Simulation summary

1. Ti3PtS8 (R-3m): GGA-PBE stiffness matrix element C33 73.01 GPa, stiffness matrix element C44 17.79 GPa, ν (Hill average) 0.253, longitudinal wave speed cL in a polycrystal 4.316 km/s, speed of sound (shear waves, polycrystal) 2.481 km/s, Debye temperature ΘD from the average sound velocity 302.9 K
2. Cd2HgTe3 (I-4m2): r²SCAN stiffness matrix element C33 50.97 GPa, stiffness matrix element C44 19.88 GPa, ν (Hill average) 0.344, longitudinal wave speed cL in a polycrystal 3.054 km/s, speed of sound (shear waves, polycrystal) 1.490 km/s, Debye temperature ΘD from the average sound velocity 151.8 K
3. CsTlPtCl3Br3 (R3m): r²SCAN stiffness matrix element C33 27.10 GPa, stiffness matrix element C44 5.48 GPa
4. chalcopyrite AgGaS2 (I-42d): r²SCAN stiffness matrix element C33 80.20 GPa, stiffness matrix element C44 23.75 GPa, ν (Hill average) 0.366, longitudinal wave speed cL in a polycrystal 4.540 km/s, speed of sound (shear waves, polycrystal) 2.086 km/s, Debye temperature ΘD from the average sound velocity 251.7 K; vs experiment: C33 = 75.8 GPa (chalcopyrite, Brillouin scattering), C44 = 24.1 GPa (tetragonal, single crystal, 298 K), Poisson's ratio = 0.37, Debye temperature = 255 K (single crystal)
5. rhombohedral Mg2SnSiO6 (R3): r²SCAN stiffness matrix element C33 279.3 GPa, stiffness matrix element C44 85.48 GPa, ν (Hill average) 0.256, longitudinal wave speed cL in a polycrystal 8.028 km/s, speed of sound (shear waves, polycrystal) 4.600 km/s, Debye temperature ΘD from the average sound velocity 707.4 K
6. Ga3NAs2 (P3m1): GGA-PBE stiffness matrix element C33 162.2 GPa, stiffness matrix element C44 37.44 GPa
7. trigonal MgHg2S3 (P3m1): r²SCAN stiffness matrix element C33 89.90 GPa, stiffness matrix element C44 13.95 GPa, ν (Hill average) 0.374, longitudinal wave speed cL in a polycrystal 3.713 km/s, speed of sound (shear waves, polycrystal) 1.667 km/s, Debye temperature ΘD from the average sound velocity 191.2 K
8. CdBrI (P3m1): optB88-vdW stiffness matrix element C33 23.08 GPa, stiffness matrix element C44 5.86 GPa